Relaxed structures from a DFT study of a neutral Sn atom on Si's site in clean Si(001)-2×1, strained by +3.0% in its plane

They can include metastable forms and reference structures, such as a clean host or a free molecule. Learned potentials proposed many of the starting structures, and made any amorphous part.

A slab (H32Si223Sn), relaxed in r2SCAN+rVV10 with the first 64 atoms held:
256
Lattice="15.836 0 0 0 15.836 0 0 0 30" pbc="T T F"
H 1.154 1.98 6
H 2.805 1.98 6
H 5.113 1.98 6
H 6.764 1.98 6
H 9.072 1.98 6
H 10.723 1.98 6
H 13.031 1.98 6
H 14.682 1.98 6
H 1.154 5.939 6
H 2.805 5.939 6
H 5.113 5.939 6
H 6.764 5.939 6
H 9.072 5.939 6
H 10.723 5.939 6
H 13.031 5.939 6
H 14.682 5.939 6
H 1.154 9.898 6
H 2.805 9.898 6
H 5.113 9.898 6
H 6.764 9.898 6
H 9.072 9.898 6
H 10.723 9.898 6
H 13.031 9.898 6
H 14.682 9.898 6
H 1.154 13.857 6
H 2.805 13.857 6
H 5.113 13.857 6
H 6.764 13.857 6
H 9.072 13.857 6
H 10.723 13.857 6
H 13.031 13.857 6
H 14.682 13.857 6
Si 0 1.98 6.942
Si 3.959 1.98 6.942
Si 7.918 1.98 6.942
Si 11.877 1.98 6.942
Si 0 5.939 6.942
Si 3.959 5.939 6.942
Si 7.918 5.939 6.942
Si 11.877 5.939 6.942
Si 0 9.898 6.942
Si 3.959 9.898 6.942
Si 7.918 9.898 6.942
Si 11.877 9.898 6.942
Si 0 13.857 6.942
Si 3.959 13.857 6.942
Si 7.918 13.857 6.942
Si 11.877 13.857 6.942
Si 0 0 8.273
Si 3.959 0 8.273
Si 7.918 0 8.273
Si 11.877 0 8.273
Si 0 3.959 8.273
Si 3.959 3.959 8.273
Si 7.918 3.959 8.273
Si 11.877 3.959 8.273
Si 0 7.918 8.273
Si 3.959 7.918 8.273
Si 7.918 7.918 8.273
Si 11.877 7.918 8.273
Si 0 11.877 8.273
Si 3.959 11.877 8.273
Si 7.918 11.877 8.273
Si 11.877 11.877 8.273
Si 1.98 0 9.597
Si 5.939 0 9.604
Si 9.897 0 9.597
Si 13.857 0 9.6
Si 1.979 3.959 9.597
Si 5.938 3.959 9.605
Si 9.897 3.959 9.597
Si 13.856 3.958 9.604
Si 1.98 7.918 9.597
Si 5.939 7.918 9.605
Si 9.898 7.918 9.597
Si 13.857 7.918 9.604
Si 1.979 11.877 9.597
Si 5.938 11.877 9.605
Si 9.897 11.877 9.597
Si 13.856 11.878 9.604
Si 1.98 1.979 10.922
Si 5.939 1.979 10.936
Si 9.897 1.979 10.922
Si 13.857 1.976 10.931
Si 1.979 5.938 10.923
Si 5.939 5.938 10.937
Si 9.897 5.938 10.922
Si 13.856 5.938 10.935
Si 1.979 9.898 10.923
Si 5.939 9.898 10.937
Si 9.897 9.898 10.922
Si 13.856 9.898 10.935
Si 1.98 13.857 10.922
Si 5.939 13.857 10.936
Si 9.897 13.857 10.922
Si 13.857 13.86 10.931
Si 0.006 1.975 12.253
Si 3.951 1.979 12.258
Si 7.926 1.978 12.258
Si 11.871 1.976 12.253
Si 0.008 5.938 12.257
Si 3.951 5.938 12.258
Si 7.926 5.938 12.258
Si 11.869 5.938 12.257
Si 0.007 9.898 12.257
Si 3.951 9.898 12.258
Si 7.926 9.897 12.258
Si 11.869 9.899 12.256
Si 0.006 13.86 12.253
Si 3.951 13.858 12.258
Si 7.926 13.857 12.258
Si 11.871 13.861 12.253
Si 0.008 0 13.588
Si 3.945 0 13.588
Si 7.925 0 13.589
Si 11.861 0 13.587
Si 0.01 3.953 13.578
Si 3.951 3.958 13.587
Si 7.933 3.957 13.586
Si 11.874 3.953 13.579
Si 0.007 7.918 13.586
Si 3.943 7.918 13.587
Si 7.927 7.918 13.588
Si 11.863 7.918 13.585
Si 0.01 11.882 13.578
Si 3.951 11.878 13.587
Si 7.933 11.878 13.586
Si 11.874 11.883 13.579
Si 1.976 0 14.945
Si 5.933 0 14.893
Si 9.892 0 14.945
Si 13.851 0 14.888
Si 1.975 3.95 14.93
Si 9.91 3.949 14.93
Si 5.944 3.959 14.891
Si 13.861 3.957 14.887
Si 1.973 7.918 14.941
Si 5.933 7.918 14.888
Si 9.896 7.918 14.941
Si 13.851 7.918 14.89
Si 1.975 11.886 14.93
Si 5.944 11.877 14.89
Si 9.91 11.887 14.93
Si 13.861 11.879 14.887
Si 5.939 1.98 16.21
Si 13.856 1.979 16.206
Si 5.939 5.94 16.207
Si 13.855 5.937 16.206
Si 5.939 9.896 16.207
Si 13.855 9.899 16.206
Si 5.939 13.856 16.21
Si 13.856 13.857 16.205
Si 1.981 1.98 16.285
Si 9.896 1.98 16.286
Si 1.966 5.924 16.266
Si 9.911 5.923 16.266
Si 1.966 9.912 16.266
Si 9.911 9.913 16.265
Si 1.981 13.856 16.285
Si 9.896 13.856 16.286
Si 7.897 5.921 17.55
Si 7.898 9.916 17.55
Si 4.002 1.981 17.58
Si 7.875 1.981 17.581
Si 11.919 1.98 17.573
Si 15.795 1.98 17.573
Si 3.98 5.919 17.55
Si 11.92 5.937 17.576
Si 15.792 5.939 17.574
Si 3.98 9.916 17.551
Si 11.92 9.898 17.576
Si 15.792 9.898 17.574
Si 4.002 13.854 17.58
Si 7.874 13.856 17.58
Si 11.918 13.855 17.573
Si 15.794 13.857 17.572
Si 3.919 7.918 18.817
Si 8.018 7.918 18.816
Si 4.043 0 18.907
Si 7.884 0 18.913
Si 11.957 0 18.896
Si 15.807 0 18.901
Si 3.989 3.959 18.915
Si 7.837 3.96 18.912
Si 11.908 3.958 18.906
Si 15.754 3.959 18.9
Si 11.975 7.918 18.908
Si 15.788 7.918 18.909
Si 3.989 11.877 18.915
Si 7.837 11.877 18.911
Si 11.908 11.878 18.906
Si 15.753 11.878 18.9
Si 2.014 -0.001 20.106
Si 9.933 0 20.106
Si 1.942 3.957 20.108
Si 9.865 3.954 20.111
Si 1.979 7.918 20.115
Si 9.967 7.918 20.122
Si 1.941 11.879 20.108
Si 9.865 11.882 20.111
Si 13.886 0 20.344
Si 5.967 0 20.371
Si 5.908 3.922 20.377
Si 13.828 3.957 20.355
Sn 5.976 7.919 20.402
Si 13.886 7.919 20.359
Si 5.909 11.913 20.377
Si 13.828 11.878 20.355
Si 1.974 1.978 21.399
Si 9.899 1.976 21.401
Si 1.985 5.932 21.407
Si 9.888 5.929 21.411
Si 1.985 9.904 21.407
Si 9.888 9.907 21.411
Si 1.973 13.857 21.4
Si 9.9 13.859 21.401
Si 13.855 1.973 21.727
Si 13.861 5.936 21.737
Si 13.861 9.9 21.737
Si 13.855 13.863 21.727
Si 5.937 1.961 21.756
Si 5.937 13.875 21.756
Si 5.938 5.787 21.878
Si 5.939 10.05 21.878
Si 3.812 1.88 22.939
Si 11.754 1.87 22.921
Si 0.12 2.071 22.92
Si 8.06 2.072 22.942
Si 0.134 5.832 22.931
Si 11.749 6.023 22.923
Si 11.748 9.814 22.923
Si 0.134 10.003 22.932
Si 0.12 13.763 22.922
Si 8.061 13.763 22.941
Si 3.812 13.957 22.94
Si 11.754 13.968 22.922
Si 8.077 5.793 22.988
Si 3.805 5.998 22.981
Si 3.805 9.84 22.98
Si 8.077 10.042 22.987
Si 8.951 0 23.637
Si 10.889 3.938 23.647
Si 1.001 7.918 23.647
Si 10.889 11.899 23.648
Si 1 15.834 23.638
Si 2.9 3.936 23.684
Si 8.905 7.917 23.65
Si 2.899 11.903 23.684
Si 11.128 7.919 24.232
Si 3.218 0.001 24.294
Si 11.171 0.001 24.298
Si 0.677 3.942 24.298
Si 8.685 3.922 24.333
Si 3.217 7.919 24.287
Si 0.674 11.893 24.303
Si 8.686 11.913 24.332

A slab (H32Si223Sn), relaxed in r2SCAN+rVV10 with the first 64 atoms held:
256
Lattice="15.836 0 0 0 15.836 0 0 0 30" pbc="T T F"
H 1.154 1.98 6
H 2.805 1.98 6
H 5.113 1.98 6
H 6.764 1.98 6
H 9.072 1.98 6
H 10.723 1.98 6
H 13.031 1.98 6
H 14.682 1.98 6
H 1.154 5.939 6
H 2.805 5.939 6
H 5.113 5.939 6
H 6.764 5.939 6
H 9.072 5.939 6
H 10.723 5.939 6
H 13.031 5.939 6
H 14.682 5.939 6
H 1.154 9.898 6
H 2.805 9.898 6
H 5.113 9.898 6
H 6.764 9.898 6
H 9.072 9.898 6
H 10.723 9.898 6
H 13.031 9.898 6
H 14.682 9.898 6
H 1.154 13.857 6
H 2.805 13.857 6
H 5.113 13.857 6
H 6.764 13.857 6
H 9.072 13.857 6
H 10.723 13.857 6
H 13.031 13.857 6
H 14.682 13.857 6
Si 0 1.98 6.942
Si 3.959 1.98 6.942
Si 7.918 1.98 6.942
Si 11.877 1.98 6.942
Si 0 5.939 6.942
Si 3.959 5.939 6.942
Si 7.918 5.939 6.942
Si 11.877 5.939 6.942
Si 0 9.898 6.942
Si 3.959 9.898 6.942
Si 7.918 9.898 6.942
Si 11.877 9.898 6.942
Si 0 13.857 6.942
Si 3.959 13.857 6.942
Si 7.918 13.857 6.942
Si 11.877 13.857 6.942
Si 0 0 8.273
Si 3.959 0 8.273
Si 7.918 0 8.273
Si 11.877 0 8.273
Si 0 3.959 8.273
Si 3.959 3.959 8.273
Si 7.918 3.959 8.273
Si 11.877 3.959 8.273
Si 0 7.918 8.273
Si 3.959 7.918 8.273
Si 7.918 7.918 8.273
Si 11.877 7.918 8.273
Si 0 11.877 8.273
Si 3.959 11.877 8.273
Si 7.918 11.877 8.273
Si 11.877 11.877 8.273
Si 1.98 0 9.597
Si 5.938 0 9.604
Si 9.897 0 9.597
Si 13.856 0 9.6
Si 1.98 3.959 9.597
Si 5.939 3.959 9.605
Si 9.898 3.959 9.598
Si 13.857 3.958 9.604
Si 1.979 7.918 9.597
Si 5.938 7.918 9.605
Si 9.897 7.918 9.598
Si 13.856 7.918 9.604
Si 1.98 11.877 9.597
Si 5.939 11.877 9.605
Si 9.898 11.877 9.598
Si 13.857 11.878 9.604
Si 1.98 1.979 10.922
Si 5.939 1.979 10.936
Si 9.897 1.979 10.922
Si 13.856 1.976 10.931
Si 1.98 5.938 10.923
Si 5.939 5.938 10.937
Si 9.898 5.938 10.923
Si 13.857 5.938 10.935
Si 1.98 9.898 10.923
Si 5.939 9.898 10.937
Si 9.898 9.898 10.923
Si 13.857 9.898 10.935
Si 1.98 13.857 10.922
Si 5.939 13.857 10.936
Si 9.897 13.857 10.922
Si 13.856 13.86 10.931
Si 0.006 1.975 12.253
Si 3.951 1.979 12.258
Si 7.926 1.978 12.258
Si 11.871 1.976 12.253
Si 0.008 5.937 12.256
Si 3.951 5.939 12.258
Si 7.926 5.938 12.258
Si 11.87 5.938 12.257
Si 0.008 9.898 12.257
Si 3.951 9.898 12.258
Si 7.926 9.898 12.258
Si 11.87 9.898 12.257
Si 0.006 13.86 12.253
Si 3.951 13.858 12.258
Si 7.926 13.857 12.258
Si 11.871 13.861 12.253
Si 0.016 0 13.587
Si 3.952 0 13.589
Si 7.932 0 13.589
Si 11.869 0 13.588
Si 0.003 3.953 13.579
Si 3.944 3.958 13.586
Si 7.926 3.958 13.587
Si 11.867 3.954 13.579
Si 0.014 7.918 13.585
Si 3.95 7.918 13.588
Si 7.934 7.918 13.587
Si 11.87 7.918 13.586
Si 0.003 11.883 13.579
Si 3.944 11.879 13.586
Si 7.926 11.878 13.587
Si 11.867 11.883 13.579
Si 1.985 0 14.945
Si 5.944 0 14.893
Si 9.901 0 14.945
Si 13.862 0 14.889
Si 1.967 3.949 14.93
Si 9.902 3.95 14.93
Si 5.933 3.959 14.891
Si 13.852 3.957 14.887
Si 1.982 7.918 14.941
Si 5.944 7.918 14.889
Si 9.904 7.918 14.941
Si 13.862 7.918 14.89
Si 1.967 11.887 14.93
Si 5.933 11.877 14.891
Si 9.902 11.887 14.93
Si 13.852 11.879 14.887
Si 5.938 1.98 16.211
Si 13.857 1.979 16.206
Si 5.938 5.94 16.207
Si 13.858 5.937 16.206
Si 5.938 9.897 16.207
Si 13.858 9.899 16.206
Si 5.938 13.856 16.211
Si 13.857 13.857 16.206
Si 1.981 1.98 16.285
Si 9.896 1.98 16.285
Si 1.966 5.923 16.265
Si 9.911 5.924 16.266
Si 1.966 9.913 16.265
Si 9.911 9.912 16.266
Si 1.981 13.856 16.285
Si 9.896 13.856 16.285
Si 3.979 5.92 17.55
Si 3.979 9.915 17.549
Si 4.002 1.98 17.581
Si 7.875 1.982 17.58
Si 11.918 1.979 17.573
Si 15.795 1.981 17.573
Si 7.897 5.92 17.551
Si 11.921 5.938 17.574
Si 15.794 5.938 17.576
Si 7.897 9.917 17.551
Si 11.921 9.898 17.574
Si 15.793 9.899 17.576
Si 4.002 13.855 17.581
Si 7.875 13.855 17.58
Si 11.918 13.856 17.573
Si 15.795 13.856 17.573
Si 3.859 7.918 18.816
Si 7.958 7.919 18.817
Si 3.993 0 18.913
Si 7.835 0 18.908
Si 11.907 0 18.901
Si 15.757 0 18.896
Si 4.039 3.959 18.912
Si 7.887 3.959 18.916
Si 11.959 3.958 18.901
Si 15.805 3.958 18.906
Si 11.925 7.918 18.909
Si 15.739 7.918 18.908
Si 4.04 11.876 18.912
Si 7.887 11.878 18.916
Si 11.959 11.877 18.9
Si 15.805 11.878 18.906
Si 1.945 0 20.107
Si 9.864 0 20.107
Si 2.012 3.953 20.112
Si 9.935 3.957 20.109
Si 1.911 7.918 20.122
Si 9.898 7.918 20.114
Si 2.011 11.882 20.112
Si 9.935 11.879 20.109
Si 13.828 0 20.344
Si 5.911 0 20.371
Si 5.968 3.923 20.377
Si 13.885 3.957 20.355
Sn 5.901 7.918 20.402
Si 13.827 7.918 20.358
Si 5.968 11.914 20.377
Si 13.885 11.879 20.355
Si 1.977 1.976 21.403
Si 9.903 1.978 21.402
Si 1.989 5.929 21.412
Si 9.892 5.933 21.408
Si 1.989 9.907 21.412
Si 9.891 9.903 21.409
Si 1.977 13.86 21.402
Si 9.904 13.858 21.401
Si 13.859 1.973 21.727
Si 13.852 5.937 21.736
Si 13.852 9.899 21.736
Si 13.859 13.863 21.727
Si 5.939 1.96 21.756
Si 5.939 13.875 21.756
Si 5.938 5.786 21.878
Si 5.938 10.05 21.878
Si 0.122 1.869 22.923
Si 8.063 1.882 22.94
Si 3.817 2.071 22.942
Si 11.759 2.071 22.921
Si 11.744 5.836 22.931
Si 0.129 6.018 22.922
Si 0.128 9.816 22.922
Si 11.745 10.002 22.932
Si 3.816 13.766 22.942
Si 11.759 13.766 22.921
Si 0.123 13.966 22.923
Si 8.063 13.952 22.939
Si 3.8 5.794 22.988
Si 8.071 5.995 22.981
Si 8.07 9.84 22.981
Si 3.8 10.042 22.988
Si 2.926 0.001 23.642
Si 10.881 0 23.644
Si 0.987 3.934 23.652
Si 8.975 3.935 23.689
Si 2.975 7.918 23.654
Si 10.877 7.919 23.652
Si 0.986 11.9 23.652
Si 8.975 11.9 23.69
Si 0.75 7.917 24.223
Si 0.702 -0.001 24.301
Si 8.66 -0.001 24.285
Si 3.192 3.923 24.332
Si 11.202 3.944 24.297
Si 8.656 7.917 24.288
Si 3.192 11.914 24.331
Si 11.203 11.894 24.298

A slab (H32Si223Sn), relaxed in r2SCAN+rVV10 with the first 64 atoms held:
256
Lattice="15.836 0 0 0 15.836 0 0 0 30" pbc="T T F"
H 1.154 1.98 6
H 2.805 1.98 6
H 5.113 1.98 6
H 6.764 1.98 6
H 9.072 1.98 6
H 10.723 1.98 6
H 13.031 1.98 6
H 14.682 1.98 6
H 1.154 5.939 6
H 2.805 5.939 6
H 5.113 5.939 6
H 6.764 5.939 6
H 9.072 5.939 6
H 10.723 5.939 6
H 13.031 5.939 6
H 14.682 5.939 6
H 1.154 9.898 6
H 2.805 9.898 6
H 5.113 9.898 6
H 6.764 9.898 6
H 9.072 9.898 6
H 10.723 9.898 6
H 13.031 9.898 6
H 14.682 9.898 6
H 1.154 13.857 6
H 2.805 13.857 6
H 5.113 13.857 6
H 6.764 13.857 6
H 9.072 13.857 6
H 10.723 13.857 6
H 13.031 13.857 6
H 14.682 13.857 6
Si 0 1.98 6.942
Si 3.959 1.98 6.942
Si 7.918 1.98 6.942
Si 11.877 1.98 6.942
Si 0 5.939 6.942
Si 3.959 5.939 6.942
Si 7.918 5.939 6.942
Si 11.877 5.939 6.942
Si 0 9.898 6.942
Si 3.959 9.898 6.942
Si 7.918 9.898 6.942
Si 11.877 9.898 6.942
Si 0 13.857 6.942
Si 3.959 13.857 6.942
Si 7.918 13.857 6.942
Si 11.877 13.857 6.942
Si 0 0 8.273
Si 3.959 0 8.273
Si 7.918 0 8.273
Si 11.877 0 8.273
Si 0 3.959 8.273
Si 3.959 3.959 8.273
Si 7.918 3.959 8.273
Si 11.877 3.959 8.273
Si 0 7.918 8.273
Si 3.959 7.918 8.273
Si 7.918 7.918 8.273
Si 11.877 7.918 8.273
Si 0 11.877 8.273
Si 3.959 11.877 8.273
Si 7.918 11.877 8.273
Si 11.877 11.877 8.273
Si 1.98 0 9.592
Si 5.939 0 9.605
Si 9.898 0 9.597
Si 13.856 0 9.605
Si 1.979 3.959 9.596
Si 5.938 3.959 9.605
Si 9.897 3.959 9.597
Si 13.856 3.959 9.605
Si 1.98 7.918 9.596
Si 5.939 7.918 9.605
Si 9.898 7.918 9.598
Si 13.857 7.918 9.605
Si 1.979 11.877 9.596
Si 5.938 11.877 9.605
Si 9.897 11.877 9.597
Si 13.856 11.877 9.605
Si 1.98 1.976 10.916
Si 5.939 1.979 10.937
Si 9.897 1.979 10.922
Si 13.856 1.979 10.937
Si 1.979 5.939 10.92
Si 5.939 5.938 10.937
Si 9.897 5.938 10.923
Si 13.856 5.938 10.937
Si 1.979 9.897 10.92
Si 5.939 9.898 10.937
Si 9.897 9.898 10.923
Si 13.856 9.898 10.937
Si 1.98 13.86 10.916
Si 5.939 13.857 10.937
Si 9.897 13.857 10.922
Si 13.856 13.857 10.937
Si 0.012 1.975 12.252
Si 3.948 1.976 12.253
Si 7.928 1.979 12.259
Si 11.867 1.979 12.259
Si 0.01 5.938 12.256
Si 3.949 5.938 12.256
Si 7.927 5.938 12.259
Si 11.868 5.938 12.259
Si 0.01 9.898 12.256
Si 3.949 9.898 12.256
Si 7.927 9.897 12.259
Si 11.868 9.898 12.259
Si 0.012 13.861 12.252
Si 3.948 13.86 12.253
Si 7.928 13.857 12.259
Si 11.867 13.857 12.259
Si 0.009 0 13.587
Si 3.942 0 13.586
Si 7.926 0 13.589
Si 11.86 0 13.589
Si 0.022 3.952 13.577
Si 3.945 3.954 13.579
Si 7.934 3.959 13.588
Si 11.868 3.959 13.588
Si 0.011 7.918 13.585
Si 3.942 7.919 13.584
Si 7.926 7.918 13.589
Si 11.862 7.918 13.587
Si 0.022 11.883 13.577
Si 3.945 11.882 13.579
Si 7.934 11.877 13.588
Si 11.868 11.878 13.588
Si 1.975 0 14.945
Si 5.932 0 14.889
Si 9.893 0 14.947
Si 13.851 0 14.889
Si 13.871 3.947 14.873
Si 1.984 3.957 14.942
Si 5.935 3.951 14.876
Si 9.901 3.962 14.949
Si 1.976 7.918 14.944
Si 5.931 7.918 14.887
Si 9.894 7.918 14.944
Si 13.854 7.918 14.885
Si 1.984 11.879 14.942
Si 5.935 11.885 14.876
Si 9.901 11.874 14.949
Si 13.871 11.889 14.873
Si 5.934 1.98 16.204
Si 13.857 1.978 16.206
Si 5.926 5.925 16.188
Si 13.872 5.922 16.183
Si 5.926 9.91 16.189
Si 13.872 9.914 16.183
Si 5.935 13.856 16.204
Si 13.856 13.858 16.205
Si 1.978 1.98 16.286
Si 9.896 1.981 16.289
Si 1.981 5.937 16.284
Si 9.898 5.944 16.291
Si 1.981 9.899 16.285
Si 9.898 9.891 16.291
Si 1.978 13.857 16.286
Si 9.896 13.855 16.289
Si 4 1.98 17.576
Si 7.87 1.982 17.574
Si 11.919 1.981 17.577
Si 15.792 1.979 17.576
Si 4.001 5.936 17.575
Si 7.853 5.928 17.556
Si 11.946 5.921 17.55
Si 15.795 5.938 17.572
Si 4.001 9.9 17.576
Si 7.855 9.908 17.558
Si 11.946 9.914 17.55
Si 15.795 9.9 17.573
Si 4 13.856 17.576
Si 7.87 13.855 17.574
Si 11.919 13.855 17.576
Si 15.792 13.859 17.575
Si 7.751 7.917 18.844
Si 12.128 7.917 18.814
Si 4.038 0 18.903
Si 7.873 0 18.902
Si 11.952 0 18.905
Si 15.799 0.001 18.908
Si 3.99 3.958 18.907
Si 7.829 3.961 18.906
Si 11.912 3.96 18.911
Si 15.754 3.96 18.901
Si 4.029 7.918 18.905
Si 15.828 7.919 18.906
Si 3.991 11.878 18.907
Si 7.83 11.876 18.906
Si 11.913 11.876 18.91
Si 15.754 11.878 18.901
Si 2.01 0 20.104
Si 9.861 3.903 20.104
Si 1.944 3.958 20.104
Si 2.018 7.918 20.105
Sn 9.965 7.913 20.127
Si 1.944 11.879 20.103
Si 9.863 11.929 20.104
Si 9.915 15.834 20.1
Si 5.962 0.001 20.362
Si 13.879 0.001 20.36
Si 5.906 3.957 20.365
Si 13.83 3.957 20.361
Si 5.928 7.918 20.376
Si 13.936 7.919 20.369
Si 5.907 11.88 20.364
Si 13.83 11.881 20.361
Si 9.883 1.946 21.397
Si 1.976 1.979 21.397
Si 1.979 5.937 21.396
Si 1.979 9.9 21.395
Si 1.976 13.857 21.397
Si 9.885 13.885 21.398
Si 9.885 5.764 21.524
Si 9.886 10.063 21.52
Si 5.939 1.979 21.745
Si 13.85 1.981 21.741
Si 13.862 5.932 21.749
Si 13.862 9.905 21.749
Si 5.939 13.859 21.745
Si 13.85 13.858 21.742
Si 5.94 5.93 21.755
Si 5.941 9.907 21.754
Si 3.823 1.882 22.925
Si 11.731 1.892 22.915
Si 0.128 2.076 22.925
Si 8.047 2.084 22.943
Si 0.138 5.837 22.93
Si 3.822 6.032 22.927
Si 3.822 9.807 22.927
Si 0.139 10 22.93
Si 0.129 13.759 22.926
Si 8.048 13.756 22.939
Si 3.824 13.957 22.926
Si 11.732 13.955 22.919
Si 8.024 5.8 23.004
Si 11.777 6.009 23.005
Si 11.774 9.833 23
Si 8.026 10.034 22.999
Si 1.007 0 23.638
Si 8.918 0.004 23.635
Si 2.944 3.956 23.643
Si 1.009 7.919 23.64
Si 2.943 11.883 23.643
Si 10.858 3.96 23.696
Si 8.897 7.916 23.657
Si 10.86 11.886 23.696
Si 3.229 0.002 24.281
Si 11.146 0.006 24.28
Si 0.722 3.954 24.284
Si 3.23 7.92 24.272
Si 11.117 7.921 24.264
Si 0.721 11.882 24.287
Si 8.612 3.921 24.394
Si 8.618 11.916 24.38
